With BEEF-vdW on rescaled rev-vdW-DF2 geometries, we obtain for Ta in place of one Ti atom 0.2 Å below the TiN(100) surface (remark: the same calculation in rev-vdW-DF2 missed its lab check on pure metals) a reaction energy ΔE for host + Ta(s) → Ta-substituted host + Ti(s) of 1.31 eV. With BEEF-vdW on rescaled rev-vdW-DF2 geometries, we obtain for Ru/Si-terminated RuSi(110) (CsCl structure) with one Si atom at a depth of 2.1 Å replaced by Pd (remark: the same calculation in rev-vdW-DF2 missed its lab check on pure metals) a reaction energy ΔE for host + Pd(s) → Pd-substituted host + Si(s) of 2.22 eV and a segregation energy E<sub>seg</sub> with respect to the same type of site at a depth of 4.2 Å (negative if this site is favoured) of -0.08 eV.